Computed values

We ran r²SCAN on a (1 1 0)-oriented surface of orthorhombic Al2As4GeZn in No. 36 and found that its surface energy γ is 0.58 J/m2.
We ran LDA on a (1 0 1)-oriented surface of orthorhombic Al6Ni3Ru2 in No. 71 (spin polarisation off) and found that its surface energy γ is 2.30 J/m2.
When a (01-12)-oriented surface of α-Fe2O3 in No. 167 is calculated with r²SCAN, the surface energy γ is 1.24 J/m2. In the lab, Fe2O3 (haematite, R-3c) shows a mean surface energy of 1.357 J/m² (surface free energy in vacuo).
We ran r²SCAN on a (0 0 1)-oriented surface of monoclinic ordered Ge0.25Si0.75O2 in No. 9 (remark: may be polar) and found that its surface energy γ is 1.79 J/m2.
When a (1 0 0)-oriented surface of triclinic B7Nb4O24Rb4Sb in No. 1 is calculated with r²SCAN, the surface energy γ is 0.31 J/m2.
We ran r²SCAN on the (011) surface of NiPd3Si4 in Pm (no spin) and found that its surface energy γ is 1.29 J/m2.
When a (01-11)-oriented surface of trigonal STe in No. 154 is calculated with r²SCAN+rVV10, the surface energy γ is 0.22 J/m2.
When a (1 0 0)-oriented surface of orthorhombic CuO4Re in No. 62 is calculated with r²SCAN+U+rVV10, the surface energy γ is 0.48 J/m2.
When a (1 0 1)-oriented surface of tetragonal Be2MgTe5Zn2 in No. 119 is calculated with r²SCAN, the surface energy γ is 0.37 J/m2.
We ran r²SCAN on a (1 1 1)-oriented surface of orthorhombic NdNiSi2 in No. 63 (spin polarisation off) and found that its surface energy γ is 1.48 J/m2.
When a (0 0 1)-oriented surface of orthorhombic Ca5Mg4O24V6 in No. 70 is calculated with r²SCAN (remark: may be polar), the surface energy γ is 1.00 J/m2.
We ran r²SCAN on a (0 1 0)-oriented surface of orthorhombic CuInPb2 in No. 68 and found that its surface energy γ is 0.27 J/m2.
We ran r²SCAN on the (001) surface of La6NiCu2Ge3 in P21/m and found that its surface energy γ is 0.59 J/m2.
We ran r²SCAN+rVV10 on a (1 0 2)-oriented surface of tetragonal AgCu2TaTe4 in No. 111 and found that its surface energy γ is 0.64 J/m2.
We ran r²SCAN on the (010) surface of Sc5O2N3 in C2/m and found that its surface energy γ is 1.38 J/m2.
When the (10-1) surface of Eu2B2O5 in P21/c is calculated with r²SCAN (remark: perhaps lowered by a distortion), the surface energy γ is 0.57 J/m2.